uncovered (111) face of copper, intact adsorbed AlMe, surface coverage 1.14 nm⁻² by r2SCAN on r2SCAN+rVV10 geometries → adsorbate-modified work function 4.41 eV
H adatom on Cl-precovered, Si-terminated NiSi2(111) (5.2 Cl/nm²), 1.15 nm² of surface per periodic cell by rev-vdW-DF2 → adsorbate net charge from Bader charge analysis -0.57 e, adsorption-induced work function change 0.04 eV, harmonic ν_max of the adsorbate 2055 cm^-1
thermal atomic layer deposition of CoAl on the Al/Co-terminated CoAl(110) surface using sequential CoCl2(tmeda), Al(CH3)2Cl and H2 pulses, doses: 10 Pa for 2 s then 100 Pa for 10 s then 100 Pa for 10 s, with 5 s purges, tmeda: tetramethylethylenediamine by a mean-field microkinetic model on rev-vdW-DF2 (worse than guessing on published processes) (remark: this model missed its lab check; the window may not be saturated; the model has no sink for the precursor's carbon, so any that stays limits growth; the precursor may go on decomposing, so the real window may end far lower; the film may be impure) → T_min of the ALD window (scan range 50–400 °C) 325 °C
amorphous Ga-Zn oxide (Ga:Zn = 1:2), Zn atom (bonded to 4 O; 3.09 Å from the defect) at an O vacancy (charge 0; the missing O was bonded to 4 Zn; nearest metals Zn at 1.5 Å, Zn at 1.6 Å, Zn at 1.9 Å, Zn at 2.2 Å and Zn at 3.1 Å) by r2SCAN meta-GGA (remark: such values missed their lab check; a learned potential made the glass) → zinc-67 quadrupolar coupling C_Q 32.6 MHz, quadrupolar asymmetry parameter η_Q 0.16
cubic FeCo [Pm-3m, #221], tensile axis ∥ [100], all other σ_ij = 0 by r2SCAN meta-GGA → true tensile stress at 15% strain 21.0 GPa, true tensile stress at 17.5% strain 22.2 GPa, true tensile stress at 19.2% strain 22.9 GPa, true tensile stress at 20% strain 22.7 GPa, true tensile stress at 21.2% strain 21.9 GPa, true tensile stress at 22.5% strain 19.3 GPa
diffusive transport of phosphorus along the Σ3[1-10](111) symmetric tilt GB in molybdenum (bcc) by RPBE (remark: the same calculation in r2SCAN missed its lab check) → Q = E_f + E_m along [1-10] (E_f = 0 if no defect must form) 2.11 eV, Q = E_f + E_m along [11-2] (E_f = 0 if no defect must form) 2.11 eV, change in diffusion activation energy from bulk to boundary (direction of lowest activation energy) -1.51 eV, minimum Q_gb plus segregation energy, relative to lattice diffusion -3.15 eV
hydroxylated anatase TiO2(001) surface (4.7 terminal OH/nm²), surface Ti atom (bonded to 5 O, and to Cl of the adsorbate; 1.6 Å below the adsorbate-free surface's top heavy atom) beside intact adsorbed MoO2Cl2, surface coverage 0.78 nm⁻² by HSE06 ΔSCF on r2SCAN+rVV10 geometries (remark: its lab check passed, but had no case like this; the real surface's full reconstruction is left out; its calibration, in a metal, may not carry over; less sure for a transition metal in a compound) → Ti 2p3/2 binding energy (referenced to the vacuum level of the adsorbate-free surface, calibrated to one measured line) 463.72 eV
H/InN(0001), reaction AlCl3(g) + H* → AlCl2* + HCl(g) (exchange with a surface group; the molecule's Cl atom bonds to the surface group's H atom, and the rest of the molecule stays on the surface) at a surface In atom, 0.75 ML H coverage, 1.30 nm² surface cell by r2SCAN+rVV10 → zero-point energy correction to the activation energy from the adsorbed state -0.07 eV, ZPE correction to the transition state energy, referenced to the separated reactants -0.02 eV, zero-point vibrational contribution to ΔE_ads in the pre-reaction state 0.05 eV, change in zero-point energy from the separated reactants to the separated products 0.01 eV